Simulation summary

crystal	space group	functional	result
Mo1 Se1 Te1	P-3m1	r²SCAN+rVV10	molybdenum electric field gradient (Vzz) -6.57 ×10²¹ V/m²; electric field gradient asymmetry η at the molybdenum nucleus 0.00; size of the Mo NMR quadrupolar coupling CQ 3.50 MHz; highest Mo NQR frequency 1.05 MHz; tellurium electric field gradient (Vzz) -20.6 ×10²¹ V/m²; electric field gradient asymmetry η at the tellurium nucleus 0.00
C9H13CuIN9S3	P-1	r²SCAN+rVV10	nearest-neighbour N–H distance 1.04 Å; nearest-neighbour C–H distance 1.08 Å; nearest-neighbour C–N distance 1.30 Å; nearest-neighbour C–S distance 1.70 Å; nearest-neighbour Cu–N distance 1.99 Å; nearest-neighbour H–I distance 2.94 Å
Co3 Ge4 Ni1 Y2	P-4m2	r2SCAN	N(EF) 0.64 per eV per atom
Sr2PdCuAs4	Amm2	r2SCAN	N(EF) 0.41 per eV per atom